First-principles data

RuPd5GeSi2 (Amm2) was studied in SOGGA11, where its volume equals 15.1 Å³ per atom.

AgH4MoNO4 (I-4) was studied in rMGGAC (remark: doubtful), where its hole mass (harmonic mean over directions) equals 6.874 m_e.

Within HSE06, CaRuO4 (I41/a) (-1% equibiaxial strain in (001)) is found to have a lattice constant a of 5.153 Å, a lattice constant c of 11.68 Å, a density of 4.394 g/cm³, a mean distance to the nearest neighbour of 1.870 Å, a shortest distance from O to its first shell of neighbours of 1.758 Å and a longest distance from O to its first shell of neighbours of 1.758 Å.

Within r²SCAN, ZnAlPSe (R3m) (under biaxial strain of +2.4% in the (0001) plane, other dimensions fixed) is found to have an energy relative to the unstrained cell of 13.83 meV/atom and a mean in-plane stress, positive in tension of 4.149 GPa.

Within LDA, KAuS2 (Pmmm) is found to have a volume of 24.1 Å³ per atom.

Zr3Nb2TiN6 (P3m1) was studied in r²SCAN (remark: doubtful), where its resistivity at 300 K equals 89.6 μΩ cm.

ilmenite LN (+0.5% equibiaxial strain in (0001)) was studied in PBEsol, where its theoretical band gap equals 3.96 eV. In the lab, unstrained LiNbO3 (R3c) shows an optical gap of 3.78 eV.

K2MgTiTe4 (I-42m) was studied in WC, where its volume equals 32.2 Å³ per atom.

Within RPA@r²SCAN, BaScF5 (P4/mmm) is found to have an energy of formation of -4.09 eV per atom.

Mg2Pt4Pd2B (I4/mmm) was studied in r²SCAN, where its energy of formation equals -0.69 eV per atom.

Within PBEsol, MgCd2Te3 (Cmc21) (-2.25% axial strain in the [001] direction) (remark: doubtful) is found to have a static permittivity of 9.8.

Within MS1, Sc2ZrAlC (P4/mmm) is found to have a volume of 18.4 Å³ per atom.